{"compound": "Ca2 O6 Pt1 Sc1", "space_group": "No. 14", "method": "r2SCAN", "magnitude of the Sc quadrupole coupling constant [MHz]": 3.65, "highest Sc NQR frequency [MHz]": 0.731}
{"compound": "Ba2 Cu1 F14 Fe2 Zn1", "space_group": "No. 15", "method": "r2SCAN+U", "magnitude of the Cu quadrupole coupling constant [MHz]": 126, "highest Cu NQR frequency [MHz]": 64.7, "V_zz at the Zn nucleus [×10²¹ V/m²]": 3.87, "quadrupole asymmetry parameter for zinc": 0.49, "magnitude of the Zn quadrupole coupling constant [MHz]": 11.4, "highest Zn NQR frequency [MHz]": 3.28}
{"compound": "Sc4Sb2N", "space_group": "I4/mmm", "method": "r2SCAN", "magnitude of the N quadrupole coupling constant [MHz]": 1.31, "highest N NQR frequency [MHz]": 0.984}
{"compound": "LaGeF7", "space_group": "P21/c", "method": "r2SCAN", "magnitude of the Ge quadrupole coupling constant [MHz]": 2.02, "highest Ge NQR frequency [MHz]": 0.312}
{"compound": "SrCaLa2Co", "space_group": "P4/mmm", "method": "r2SCAN", "magnitude of the Ca quadrupole coupling constant [MHz]": 1.94, "highest Ca NQR frequency [MHz]": 0.416, "V_zz at the La nucleus [×10²¹ V/m²]": -6.37, "quadrupole asymmetry parameter for lanthanum": 0.81, "magnitude of the La quadrupole coupling constant [MHz]": 31.7, "highest La NQR frequency [MHz]": 6.32}
{"compound": "Nb2 Sb1 Zr1", "space_group": "No. 63", "method": "r2SCAN", "magnitude of the Sb quadrupole coupling constant [MHz]": 17.3, "highest Sb NQR frequency [MHz]": 4.66}
{"compound": "Br6 In2 Th1", "space_group": "No. 15", "method": "r2SCAN+rVV10", "magnitude of the Th quadrupole coupling constant [MHz]": 1454, "highest Th NQR frequency [MHz]": 398}
{"compound": "Ir2ZnB2", "space_group": "I4/mmm", "method": "r2SCAN", "magnitude of the B quadrupole coupling constant [MHz]": 1.19, "highest B NQR frequency [MHz]": 0.596}
{"compound": "Cr1 F5 Ga1", "space_group": "No. 15", "method": "r2SCAN+U", "magnitude of the Cr quadrupole coupling constant [MHz]": 24.2, "highest Cr NQR frequency [MHz]": 12.4}
{"compound": "Ga3 In1 Rh4 Sr2", "space_group": "No. 115", "method": "r2SCAN", "magnitude of the In quadrupole coupling constant [MHz]": 40.9, "highest In NQR frequency [MHz]": 6.82}
{"compound": "K2NiP2O6", "space_group": "R-3m", "method": "r2SCAN+U", "magnitude of the O quadrupole coupling constant [MHz]": 5.65, "highest O NQR frequency [MHz]": 1.67}
{"compound": "Ta4NiGa", "space_group": "P4/mcc", "method": "r2SCAN", "magnitude of the Ni quadrupole coupling constant [MHz]": 30.0, "highest Ni NQR frequency [MHz]": 15.0, "V_zz at the Ga nucleus [×10²¹ V/m²]": 5.00, "quadrupole asymmetry parameter for gallium": 0.00, "magnitude of the Ga quadrupole coupling constant [MHz]": 20.7, "highest Ga NQR frequency [MHz]": 10.3}